DFT results

At the rev-vdW-DF2 level, Rb2NbVO2I8 [P-1] shows a density of states N(E) averaged over approximately E_F ± 0.4 eV of 0.349 states/eV per atom, a spin polarisation in the vicinity of the Fermi level of 28.61 %, a maximum local spin moment of 0.634 Bohr magnetons and an alloy formation enthalpy from the C2/m parent compounds RbVOI4 and RbNbOI4 of 6.752 meV/atom.

According to TM, neutral antisite In on the Pd sublattice in CaPd2In7 [I4/mmm] (cell size N_atoms = 30) has a density of states N(E) averaged over approximately E_F ± 0.4 eV of 0.357 states/eV per atom.

According to r²SCAN+D3(BJ)-ATM, Mg substituting for Zn in TiAu3Zn2 [P4/mmm] (1 in 8) has a density of states N(E) averaged over approximately E_F ± 0.4 eV of 0.420 states/eV per atom, a spin polarisation in the vicinity of the Fermi level of 14.34 % and a maximum local spin moment of 0.856 Bohr magnetons.

According to DFT-HSE06, neutral O in an interstitial position in MnPt7 [I4/mmm] (cell size N_atoms = 32) has a density of states N(E) averaged over approximately E_F ± 0.4 eV of 0.678 states/eV per atom, a spin polarisation in the vicinity of the Fermi level of -8.62 % and a maximum local spin moment of 4.418 Bohr magnetons.

According to r²SCAN+SOC, Hf substituting for Zr in YZr2Pt9 [P4/mmm] (1-in-4 replacement) has a density of states N(E) averaged over approximately E_F ± 0.4 eV of 0.365 states/eV per atom.

According to DFT-r2SCAN, a neutral Au vacancy in Mg4Sc5Au [P4/mmm] (cell size N_atoms = 40) has a density of states N(E) averaged over approximately E_F ± 0.4 eV of 0.945 states/eV per atom.

At the optB86b-vdW level, Cr substituting for Ta in 1T-TaS2 [P-3m1] (1 in 9) shows a density of states N(E) averaged over approximately E_F ± 0.4 eV of 0.442 states/eV per atom, a spin polarisation in the vicinity of the Fermi level of -6.04 %, a net μ_spin per cell of 2.196 Bohr magnetons and a maximum local spin moment of 2.324 Bohr magnetons.

At the DFT-r2SCAN level, neutral antisite Ni on the vanadium sublattice in VNiGa [I4mm] (cell size N_atoms = 27) shows a density of states N(E) averaged over approximately E_F ± 0.4 eV of 0.765 states/eV per atom.

At the BEEF-vdW level, Sb substituting for S (next to 3 Nb) in a sheet of NiNb2S4Se2 (1-in-12 replacement) shows a density of states N(E) averaged over approximately E_F ± 0.4 eV of 0.289 states/eV per atom.

According to DFT (LDA), Nb2C [P-3m1] has a density of states N(E) averaged over approximately E_F ± 0.4 eV of 0.556 states/eV per atom.

According to DFT-PBEsol, Pt9AgCu2 [P4/mmm] has a density of states N(E) averaged over approximately E_F ± 0.4 eV of 0.851 states/eV per atom.

According to rev-vdW-DF2, Bi substituting for Pt in 1T-PtSe2 (1-in-9 replacement) (remark: doubtful: it relaxed to a cell whose proportions differ from the given one's by over 8%) has a density of states N(E) averaged over approximately E_F ± 0.4 eV of 0.324 states/eV per atom.

At the DFT-HSE06 level, La substituting for Sr in SrMg2Pd [Cmcm] (1 in 8) shows a density of states N(E) averaged over approximately E_F ± 0.4 eV of 0.486 states/eV per atom.

According to DFT-r2SCAN, Mn substituting for Pt in B20 PtAl [P213] (3.12% Mn) has a density of states N(E) averaged over approximately E_F ± 0.4 eV of 0.163 states/eV per atom, a spin polarisation in the vicinity of the Fermi level of -10.47 % and a maximum local spin moment of 3.982 Bohr magnetons.

At the HSE12s level, NbVB2 [I4_1md] shows a density of states N(E) averaged over approximately E_F ± 0.4 eV of 0.255 states/eV per atom.

At the HISS level, Co2Pd3Ni3 [Cm] (remark: doubtful: the cells may be in different spin or electronic states, so their differences needn't come from the stated change) shows a density of states N(E) averaged over approximately E_F ± 0.4 eV of 0.250 states/eV per atom, a spin polarisation in the vicinity of the Fermi level of -16.69 % and a maximum local spin moment of 2.245 Bohr magnetons.